Within r²SCAN + SOC + Boltzmann transport with a constant relaxation time, Ta₃Ru₅B₂ (P4/mbm, #127) (geometry optimized at the r²SCAN level) (remark: the same calculation in r2SCAN missed its lab check on Hall coefficients for a constant mean free path; so anisotropic that a polycrystal's value can lie far from the mean) is found to have an ordinary weak-field Hall coefficient at 295 K (negative if electron-like) (field along a) of -8.43 ×10⁻¹⁰ m³/C, an ordinary weak-field Hall coefficient at 295 K (negative if electron-like) (field along c) of 27.9 ×10⁻¹⁰ m³/C and an ordinary weak-field Hall coefficient at 295 K (negative if electron-like) (averaged over directions) of 3.69 ×10⁻¹⁰ m³/C.
Within r²SCAN (VASP), As substituting for In at an intrinsic stacking fault (ISF) on (111) in InP (F-43m, #216) (in the q = 0 charge state) is found to have a relaxation volume (far from the fault) of -0.4 Å³.
A Si dangling bond (backed by three Si, a centre of the Pb family) near the interface of Si(111)/SiO₂ interface, model 2 (1.1 Å deep in Si, measured from interface 2) was studied in HSE06 hybrid DFT (remark: one site in one model; this method failed its lab check), where its transition level above valence band of Si (+1/0) equals 0.14 eV, its transition level below conduction band of Si (+1/0) equals 0.99 eV, its transition level above valence band of amorphous SiO2 (+1/0) equals 3.73 eV, its transition level below conduction band of amorphous SiO2 (+1/0) equals 3.74 eV, its transition level above valence band of Si (0/-1) equals 0.99 eV and its transition level below conduction band of Si (0/-1) equals 0.13 eV.
Within ωB97M-V/SMD//B3LYP-D4 with no outer waters, the solution-phase equilibrium C₂H₆O₇P₂²⁻ + [Ni(H₂O)₆]²⁺ ⇌ [Ni(C₂H₆O₇P₂)(H₂O)₄]⁰ + 2 H₂O (solvent: water) (ligand, in any protonation state: 1-hydroxyethane-1,1-diphosphonate) (remark: this method missed its lab check; the method's mean absolute error on like measurements is 8.1 log units) is found to have a log10 of the binding constant at 25 °C of 15.6 and a standard Gibbs energy of reaction at 25 °C of -88.8 kJ/mol.
Within r²SCAN+rVV10 on rev-vdW-DF2 geometries, an ordered monolayer of the amine C12H27N (R-NH2 → RNH2*, R = dodecyl) on bare W(110) (remark: not checked against measurements; a small difference, which magnifies errors) is found to have a reaction energy per added molecule (on going from 3.54 to 4.04 per nm², negative if favourable) of -1.7 eV and a reaction energy per added molecule (on going from 4.04 to 4.72 per nm², negative if favourable) of -1.6 eV.
An F atom (bonded to 3 Mo of the surface; one of 2 alike) of reacted XeF2 (split into Xe (with no bond to the surface) and 2 × F (on Mo)) on Mo(110) surface with a 1/2 ML (2×1) oxygen overlayer in threefold sites (surface coverage 0.89 nm⁻²) was studied in r²SCAN ΔSCF on r²SCAN+rVV10 geometries (remark: its lab check passed, but had no case like this; other products may be lower), where its core-level F 1s binding energy (from the Fermi level, calibrated to one measured line) equals 684.36 eV.
Within a collision-limit estimate on r²SCAN-D4//PBE0-D3(BJ) with Lindemann falloff, the gas-phase reaction Si(CH3)3(N(C(CH3)(NCH3))(CH3)) → Si(CH3)3(NC(CH3)(NCH3)) + CH3 (remark: not checked against measurements; a species has a lower, rearranged form) is found to have a log10 of an upper bound on the rate constant in s⁻¹ (300 °C, in 100 Pa of N2) of -7.3.
aqueous-phase Si–O bond scission in the SiO₂ cluster model Si(OH)₂F-OSiH₃ by HO₂⁻ without O–O cleavage in the anion (3 additional explicit H₂O, etchant at 1 mol L⁻¹, associative reaction path) was studied in ωB97M-V/C-PCM//B3LYP-D4 (remark: this method missed its lab check; the change with temperature is unreliable), where its log10 of the Eyring rate per bond in s⁻¹ (80 °C, 1 mol/L of etchant) equals 3.2.
gaseous InMe2(NHMe) (name: dimethyl(methylamido)indium) was studied in B2GP-PLYP-D3(BJ)//ωB97X-D3(BJ) (remark: not checked against measurements), where its vertical ionization energy equals 7.97 eV, its adiabatic ionization energy equals 7.35 eV, its adiabatic electron affinity equals 0.18 eV and its anion vertical detachment energy equals 0.91 eV.
Within BEEF-vdW on rescaled rev-vdW-DF2 geometries, O substituting for one Mo atom at a depth of 1.7 Å in Si-terminated hexagonal MoSi₂(10-11) (O does not stay on-site when relaxed) (remark: the same calculation in rev-vdW-DF2 missed its lab check on pure metals; metastable, as the impurity lies lower away from the site) is found to have a substitution energy (O taken from gaseous H2O minus H2, Mo returned to solid Mo) of 1.89 eV and a segregation energy (from the like site 4.6 Å deep, negative if this site is favored) of -1.56 eV.
The reaction O-H* + Ru(tmm)(CO)3 → O-Ru(CO)3(tmm·H)* (Ru(tmm)(CO)3 = tricarbonyl(trimethylenemethane)ruthenium) at a full inhibitor layer of acetic acid (bound by AcOH + OH* → C2H3O2* + H2O; 3.4 per nm²), less one molecule per cell, on amorphous SiO2 with 4.1 OH per nm² (1.45 nm² cell) was studied in r²SCAN+rVV10 (remark: one patch of a glass that a learned potential made; the slab has a lower form), where its Bader charge of the reacting O atom at the transition state equals -1.54 e, its Bader charge of the reacting H atom at the transition state equals 0.24 e, its Bader charge of the reacting Ru atom at the transition state equals 0.98 e and its Bader charge of the reacting C atom at the transition state equals -0.19 e.
Within HSE06 ΔSCF on r²SCAN+rVV10 geometries, an F atom (in C4F5; bonded to C; F-C 1.31 Å; one of 4 alike) of reacted hexafluorobutadiene (split into C4F5 (on Si) and F (on Si)) on Si(100)-(2×1), with one H on each dimer atom (coverage 0.85 per nm²) (remark: not checked against measurements; other products may be lower) is found to have a core-level F 1s binding-energy shift (relative to F bonded to C in gaseous C4F6, 1.31 Å from its heavy neighbour) of -1.97 eV.
Within LAK on r²SCAN geometries, an H atom (neighbours Zn at 1.66 Å (which has 4 O), In at 1.84 Å (4 O); nearest O at 2.61 and 2.73 Å) at an O vacancy holding two H (charge 0; as two H on metals; the missing O was bonded to 1 In, 1 Ga and 2 Zn; nearest metals In at 1.9 Å, Ga at 2.0 Å, Zn at 2.1 Å, Zn at 2.2 Å and Zn at 3.6 Å) in amorphous mixed oxide of indium, gallium and zinc in the atomic proportions 2:1:1 (remark: such values missed their lab check, which had only other elements; a learned potential made the glass) is found to have a quadrupole coupling C_Q of ²H of 0.091 MHz and a field-gradient asymmetry η of 0.01.
One CH4 molecule in H-containing amorphous SiBCN (8 at.% H, simulated as Si₂₈B₂₄N₅₄C₈H₁₀) (one cell's permeation bottleneck, inside a 4 Si/3 B/7 N ring, center 1.54 Å from the nearest original glass atom position, tightest contact 1.56 Å from H to B) was studied in r²SCAN+rVV10 (remark: not checked against measurements; the glass is a bond-switching model; for the intact gas, which may also react with the glass), where its barrier to permeation (highest point of the easiest path through the glass, relative to the free gas) equals 4.86 eV and its zero-point correction to the barrier to permeation equals 0.21 eV.
An O atom (bonded to 2 In and 1 Ga; 3.62 Å from the defect) at interstitial H (charge -1; as a hydroxyl; nearest metals Zn at 2.4 Å, Ga at 2.5 Å, In at 2.5 Å, In at 3.0 Å and Ga at 3.2 Å) in amorphous mixed oxide of indium, gallium and zinc in the atomic proportions 2:2:1 was studied in r2SCAN meta-GGA (remark: such values missed their lab check; a learned potential made the glass; it may ionize in a larger cell; metals trap two of the electrons, and in HSE06 such forms are almost never as stable as charge +1), where its quadrupole coupling C_Q of ¹⁷O equals 3.52 MHz and its field-gradient asymmetry η equals 0.05.
the gas-phase ion-pair formation e⁻ + BH(NMe2) → B(NMe2)⁺ + H⁻ + e⁻ was studied in CCSD(T)//ωB97X-D3(BJ) (remark: not checked against measurements), where its thermochemical threshold energy at 0 K equals 10.61 eV.
Within HSE06 (partly with r²SCAN force constants) + T-matrix and Boltzmann transport, Ca_Al in α-Al₂O₃ (q = -1, defect density 1×10²⁰ cm⁻³, without phonon-carrier scattering) (remark: the same calculation in r2SCAN missed its lab check on dopants that give free carriers) is found to have a mean phonon-defect scattering rate from the mass change alone (2 THz) of 0.018 ns⁻¹, a mean phonon-defect scattering rate from the mass change alone (3 THz) of 0.10 ns⁻¹, a mean phonon-defect scattering rate from the mass change alone (4 THz) of 0.41 ns⁻¹, a mean phonon-defect scattering rate from the mass change alone (6 THz) of 4.6 ns⁻¹, a mean phonon-defect scattering rate from the mass change alone (8 THz) of 23 ns⁻¹ and a mean phonon-defect scattering rate from the mass change alone (12 THz) of 16 ns⁻¹.
Within r²SCAN+rVV10, a rearranged form of amorphous Si3N4 with NH2 and NH, after replacing 2.6 NH2 per nm² by Br (1.16 nm² cell) (remark: one patch of a glass that a learned potential made) is found to have a shift of the vacuum level from the unmodified surface (against the potential deep in the slab) of 0.94 eV.
Within harmonic transition-state theory on optB88-vdW//rev-vdW-DF2, ring cleavage of cyclo[CCHCHCHCH](a) to give CHCHCHCHC(a) on PtSi (Si-terminated (011) surface, cell edges b < a < c) (remark: the same calculation in rev-vdW-DF2 missed its lab check on barriers; the surface itself rearranges) is found to have a log10 of the backward rate constant in s⁻¹ (300 °C) of 1.3.
Within LAK on r²SCAN geometries, a Ga atom (bonded to 6 O; to 5 O without the defect; 3.71 Å from the defect) at an O vacancy (charge +2; the missing O was bonded to 1 In and 2 Ga; nearest metals Ga at 2.1 Å, Ga at 2.3 Å, Ga at 2.5 Å, In at 2.9 Å and Ga at 2.9 Å) in amorphous mixed oxide of indium, gallium and zinc in the atomic proportions 1:4:1 (remark: such values missed their lab check; a learned potential made the glass) is found to have a quadrupole coupling C_Q of ⁷¹Ga of -20.2 MHz.
Within B3LYP-D4/C-PCM with no outer waters, [WCl₅(H₂O)](aq) (octahedral coordination, spin doublet) is found to have a O-H bond length of the most positive H of 0.974 Å, a zero-point energy of 80.3 kJ/mol and a coordination number of W of 6.
the electron-induced heterolytic cleavage InH₂F → InH₂⁺ + F⁻ in the gas phase was studied in PBE0-D3(BJ)//ωB97X-D3(BJ) (remark: not checked against measurements), where its thermochemical threshold energy at 0 K equals 8.42 eV.
Within ωB97X-D3(BJ), gaseous GeH3Et (name: ethylgermane) is found to have a Hirshfeld charge on the Ge atom of 0.27 e, a Hirshfeld charge on each lone H on the central Ge of -0.07 e and a Hirshfeld charge on the ethyl ligand of -0.08 e.
Within ωB97X-D3(BJ), gaseous WMe3⁺ (triplet, cation of: trimethyltungsten) (remark: a ground state's spin is unsure) is found to have a zero-point energy of 2.810 eV.
Within ωB97M-V//ωB97X-D3(BJ), gaseous MoCl(CO)4⁺ (singlet, cation of: tetracarbonylchloromolybdenum) (remark: a ground state's spin is unsure) is found to have an electronic energy of the triplet relative to the singlet of -0.02 eV.
charge-compensated Sc-doped HfO₂, space group Pbcn (No. 60), 12.5% cation-site doping, 3.12% of O sites vacant (stress-free, Hf₂₈Sc₄O₆₂ SQS supercell, one configuration) was studied in DFT (PBEsol) (remark: not checked against measurements), where its shortest edge of the pseudocubic cell equals 4.930 Å, its middle edge of the pseudocubic cell equals 5.197 Å and its longest edge of the pseudocubic cell equals 5.647 Å.
H loss from adsorbed cyclopentadienyl to give cyclo[CCHCHCHCH]* and H* on Ru(10-11) was studied in rev-vdW-DF2 (remark: not checked against measurements), where its reaction energy (each species adsorbed separately) equals 0.01 eV.
a free-standing (001) film of 6 cation layers cut from monoclinic (P21/c) HfO2 (with 2 × (O replaced by NH) on each face per 26 Å² cell) was studied in PBEsol on r²SCAN+rVV10 geometries (remark: not checked against measurements), where its surface energy (mean of both faces, relative to the crystal and free NH3 and H2O at 0 K) equals 2.80 J/m², its energy relative to the bulk monoclinic (P21/c) phase and free NH3 and H2O at 0 K equals 769.0 meV per cation and its energy change from the bare film (per O replaced by NH, taking up NH3 and giving off H2O, negative if favorable) equals 0.909 eV.
An O atom (bonded to 1 Ga and 2 Zn; 3.70 Å from the defect) at an O vacancy holding one H (charge -1; as H on metal; the missing O was bonded to 2 Ga and 2 Zn; nearest metals Ga at 1.5 Å, Ga at 1.6 Å, Zn at 1.9 Å, Zn at 2.4 Å and Zn at 2.9 Å) in amorphous Ga-Zn oxide (Ga:Zn = 1:1) was studied in HSE06 on r²SCAN geometries (remark: such values missed their lab check; a learned potential made the glass; metals trap two of the electrons, and in HSE06 such forms are almost never as stable as charge +1), where its quadrupole coupling C_Q of ¹⁷O equals 3.89 MHz.
Within DD-RSH-CAM, Se_O in beta-Ga₂O₃ (C2/m, #12) (at the 4i position with 3 Ga nearest neighbours at 1.91 Å on average) (remark: the host's gap may be too wide) is found to have a transition level above valence band (+4/+2) of 2.32 eV, a transition level below conduction band (+4/+2) of 3.43 eV, a transition level above valence band (+2/0) of 2.73 eV and a transition level below conduction band (+2/0) of 3.02 eV.
An In atom (with a share of the trapped electrons; neighbours O at 2.10, 2.20, 2.20 and 2.41 Å; nearest metal Zn at 2.58 Å; 4.55 Å from the defect) at interstitial H (charge -1; as a hydroxyl; nearest metals Zn at 2.4 Å, Zn at 2.5 Å, Zn at 2.7 Å, In at 3.2 Å and Ga at 3.3 Å) in low-density non-crystalline InGaZnO₄ (mass density 5.53 g/cm³) was studied in r2SCAN meta-GGA (remark: such values missed their lab check, which had only other elements; a learned potential made the glass; it may ionize in a larger cell; metals trap two of the electrons, and in HSE06 such forms are almost never as stable as charge +1; includes a lasting rearrangement of the glass), where its quadrupole coupling C_Q of ¹¹⁵In equals -256 MHz and its field-gradient asymmetry η equals 0.83.
CH3C(O)CHCCH2 adsorbed on Si-terminated NiSi2(111) was studied in rev-vdW-DF2 (remark: this method missed its lab check on binding energies), where its harmonic free energy of adsorption at 10 Pa (200 °C) equals -1.22 eV, its harmonic free energy of adsorption at 10 Pa (300 °C) equals -0.89 eV and its harmonic free energy of adsorption at 10 Pa (400 °C) equals -0.57 eV.